Simulation summary

Within BLYP, Ni substituting for Zn in VZn3Ga3 (R-3m) (1 in 12) (remark: doubtful: it includes the strain energy of another functional's geometry) is found to have a substitution energy of -0.4 eV.
Within MS1, RbCeSe2 (R-3m) is found to have a largest spin moment on one atom of 0.952 μB.
Within PBEsol, a neutral Pd vacancy (next to 4 Au, 4 Pd and 4 Sn) in Pd2AuSn (P4/mmm) (32-atom cell, from the pure elements) is found to have a formation energy of 1.0 eV.
Within HSE06, a TiCoAl(10-10) slab (P63/mmc) (3.6 Å film) (remark: doubtful: it includes the strain energy of another functional's geometry) is found to have a surface energy of 2.2 J/m².
Neutral Ga_i in CsFeGaF6 (P312) (27-atom cell, from the pure elements) was studied in PBEsol, where its formation energy equals 2.5 eV.
Within HSE06, an Y4RuCu3(110) slab (P4/mmm) (7.2 Å film) (remark: doubtful: it includes the strain energy of another functional's geometry) is found to have a surface energy of 1.3 J/m².
Ba2Bi3SbO8 (Cm) was studied in PBEsol+D3 (remark: doubtful: it includes the strain energy of another functional's geometry), where its energy of mixing from BaBi2O4 and BaSb2O4 in the C2/m structure equals 3.965 meV/atom.
Hf_Zr (15-fold site) in Zr3IrN (Cmcm) (1 in 18) was studied in SG4, where its density of states within about 0.4 eV of the Fermi level equals 0.603 states/eV per atom.
Within r2SCAN, a (110)-oriented film of TiV5 (about 14 Å thick ({211} on the underlying cubic axes), with Cr for the outermost V) is found to have a work function of 4.3 eV.
Te substituting for P (next to 2 Al and 2 B) in GaAl3B2P6 (C2) (1 in 18) was studied in HSE06 (remark: doubtful: it includes the strain energy of another functional's geometry), where its substitution energy equals 1.8 eV.
Hf2AgZn2 (P4/mbm) was studied in r2SCAN, where its formation energy equals -0.2 eV per atom.
SnPt2O6 (C2/m) was studied in r2SCAN+D3(BJ)-ATM, where its formation energy equals -1.0 eV per atom.
Sb substituting for Bi in Cu4Sn3Bi (Pmm2) (1 in 4) was studied in r2SCAN+SOC (remark: doubtful: it includes the strain energy of another functional's geometry), where its substitution energy equals -0.4 eV.
Within HSE06, Sn substituting for Ge (next to 2 Ge, 2 Ni and 4 Pd) in Pd3NiGe4 (Pm) (1 in 16) (remark: doubtful: it includes the strain energy of another functional's geometry) is found to have a substitution energy of 0.1 eV.
Within PET-OMat-S (machine-learned potential), a neutral Cd-on-Sb antisite in La2Cd2PSbO2 (P4mm) (32-atom cell, from the pure elements) is found to have a formation energy of 1.4 eV.
Within r2SCAN, RuRhCoAl (P3m1) is found to have a lattice constant a of 2.744 Å, a lattice constant c of 8.098 Å, a density of 9.117 g/cm³, a mean distance to the nearest neighbour of 2.542 Å and a shortest distance between two atoms of 2.535 Å.
Neutral Ar_i in BaPtAs2O8 (C2/m) (36-atom cell, from the pure elements) was studied in HSE06, where its formation energy equals 2.0 eV.
Within r2SCAN, a beta-NaFeO2-type CdGeN2(010) slab (3.4 Å film) is found to have a surface energy of 1.4 J/m².
Within HSE06, a MgLaCu2(10-10) slab (P63/mmc) (7.9 Å film) is found to have a theoretical band gap of 0.0 eV.
Within PBEsol, an YNi4Ga2Al(10-10) slab (R-3m) (5.8 Å film) is found to have a work function of 4.1 eV.
H_O (site 3 of 3) in Ta2Cr2O11 (R-3m) (1 in 22) was studied in HSE06 (remark: doubtful: differences from other cells or methods may come from unequal k-meshes, smearings or other settings), where its largest spin moment on one atom equals 0.894 μB.
Within rMS-RPBEl, a (001) film of NbIr (about 10 Å thick, with Hf for the outermost Nb) is found to have a density of states within about 0.2 eV of the Fermi level of 0.700 states/eV per atom.
Within PBEsol, Nb_Zr in Zr2IrCo (P4/mmm) (1 in 16) (remark: not the ground state) is found to have a density of states within about 0.4 eV of the Fermi level of 0.929 states/eV per atom, a spin polarisation near the Fermi level of -1.57 %, a net spin moment of the cell of 10.22 μB and a largest spin moment on one atom of 1.205 μB.
Within r2SCAN, Ga_Si (site 2 of 4) in Ge2Si (Cm) (4.17% Ga) is found to have a theoretical widest gap near the Fermi level of 0.412 eV and a theoretical gap between filled and empty levels of 0.000 eV.